DFT-r2SCAN predicts that In2Rh2O7 (Fd-3m, no. 227) has a shear modulus of 77.9 GPa, a Young's modulus of 209 GPa, a Poisson ratio of 0.34, a density of 7.39 g/cm³, a hydrostatic bulk modulus of 216 GPa and a universal anisotropy index of 0.35.